DFT results

When an O atom (bonded to 2 In and 1 Ga; 3.70 Å from the defect) at interstitial H (charge +1; as a hydroxyl; nearest metals In at 2.6 Å, In at 2.7 Å, In at 2.8 Å, Ga at 2.9 Å and In at 3.5 Å) in amorphous In-Ga oxide (In:Ga = 3:1) is calculated with LAK on r2SCAN geometries (remark: such values missed their lab check; a learned potential made the glass), the quadrupole coupling C_Q of ¹⁷O is 5.68 MHz.
We ran r2SCAN + a Boltzmann size-effect model on GaLi2Rh in F-43m, #216 ((001) single crystal, in-plane transport perpendicular to [110], fully diffuse surface scattering (p = 0)) (remark: not checked against measurements; its bulk resistivity comes from a calculation that missed its lab check) and found that its square-wire resistivity at 295 K (5 nm wide) is 25.4 μΩ cm, its square-wire resistivity at 295 K (10 nm wide) is 16.7 μΩ cm and its square-wire resistivity at 295 K (20 nm wide) is 12.3 μΩ cm.
When In4LaNi in Cmcm, #63 (after r2SCAN structural relaxation, unit cell with a < c < b) is calculated with r2SCAN + SOC, the ballistic conductance per area (across the (001) plane) is 0.405 ×10¹⁵ S/m², the ballistic conductance per area (across the (100) plane) is 0.443 ×10¹⁵ S/m², the ballistic conductance per area (across the (010) plane) is 0.301 ×10¹⁵ S/m², the ballistic conductance per area (across the (110) plane) is 0.434 ×10¹⁵ S/m², the ballistic conductance per area (across the (101) plane) is 0.425 ×10¹⁵ S/m² and the ballistic conductance per area (across the (011) plane) is 0.385 ×10¹⁵ S/m².
We ran rev-vdW-DF2 on r2SCAN+rVV10 geometries on the reaction Si-H + CH3OH → Si-OCH3 + H2 of one molecule with one Si-H bond in hydrogenated amorphous silicon carbonitride (SiCN:H) with 39% H (modelled as Si36N22C28H54) (at one 1.49 Å bond picked as typical, with the attacked Si bonded to 1 H, 2 N and 1 C, and the leaving H to 1 Si) (remark: barely checked against measurements; the glass is a bond-switching model; probably about 0.2 eV too low, to judge by coupled cluster on molecules) and found that its transition-state energy (relative to the free gas and the empty glass) is 1.40 eV and its activation barrier (from the molecule's lowest state beside the bond) is 1.90 eV.
We ran LC-ωPBE-D3(BJ)/SMD//B3LYP-D4 on the aqueous cleavage of the Si-N bond of Si(NH2)2F-NHSiH3 (a cluster model of silicon nitride) by H3PO4 (6 further explicit waters, etchant at 1 mol/L, associative path) (remark: this method missed its lab check; in ωB97M-V/SMD it lies below a neighboring minimum, so is no barrier from that side) and found that its Gibbs energy of the fifth transition state relative to the separated reactants (H transfer, 25 °C) is -90.4 kJ/mol.
We ran PBEsol on non-crystalline Ru80Al20 (rapidly cooled from the liquid state) (remark: one sample is partly crystalline; a learned potential made the glass) and found that its shortest distance from Al to the nearest Al is 2.51 Å, its shortest distance from Al to the nearest Ru is 2.40 Å and its shortest distance from Ru to the nearest Ru is 2.32 Å.
When aniline adsorbed on Si(111), with one CH3 on each top Si atom (coverage 0.87 per nm², intact) is calculated with HSE06-D3//r2SCAN+rVV10 (remark: not checked against measurements), the adsorption energy (negative if bound) is -0.45 eV.
When CH3OH adsorbed on CO-precovered Rh(111) with 6.0 CO per nm² (periodic surface cell of 1.01 square nanometres) is calculated with optB88-vdW//rev-vdW-DF2 (remark: the same calculation in rev-vdW-DF2 missed its lab check on clean surfaces), the adsorption energy (negative if bound) is -1.15 eV and the change in adsorption energy from the clean surface (positive if weaker) is -0.45 eV.
When a Bi-on-In substitution in GaInO4Zn in R3m, #160 is calculated with r2SCAN with HSE06 band edges (remark: spin-orbit coupling matters here, and is left out; a charge may not be stable; the host's gap may be too narrow), the transition level above valence band (+2/+1) is 1.42 eV, the transition level below conduction band (+2/+1) is 1.61 eV, the transition level above valence band (+1/0) is 1.62 eV and the transition level below conduction band (+1/0) is 1.41 eV.
When an O atom (bonded to 1 In and 3 Zn; 3.38 Å from the defect) at interstitial H (charge +1; as a hydroxyl; nearest metals Zn at 2.4 Å, Zn at 2.5 Å, Zn at 2.7 Å, Ga at 2.9 Å and In at 2.9 Å) in amorphous phase of In-Ga-Zn-O with 1:3:6 cation stoichiometry is calculated with LAK on r2SCAN geometries (remark: such values missed their lab check; a learned potential made the glass), the quadrupole coupling C_Q of ¹⁷O is 3.42 MHz.
When the etch step (*O)4Si + H2O(g) → (*O)3Si(OH) + *OH (H2O breaking the Si-O back bond) on bare α-quartz SiO2(0001), closed by siloxane bridges (lateral cell size: 1.44 nm²) is calculated with HSE06-D3(BJ)//r2SCAN+rVV10 (remark: r2SCAN+rVV10 missed its lab check on barriers; a higher saddle may lie on the way), the activation barrier (from the adsorbed state) is 2.53 eV, the transition-state energy (relative to the separated reactants) is 2.35 eV and the reverse barrier (from an intermediate) is 0.60 eV.
When one He atom in amorphous SiBCN with 8 at.% H (Si28B24N54C8H10 model) (site of lowest insertion energy in one supercell, nearest atom of the unperturbed glass 3.08 Å from its center, tightest contact He–H 3.08 Å, thermal motion neglected) is calculated with r2SCAN+rVV10 (remark: the glass is a bond-switching model), the Bader charge of He is -0.01 e, the largest displacement of an atom of the glass is 0.01 Å and the strain energy of the glass is 0.00 eV.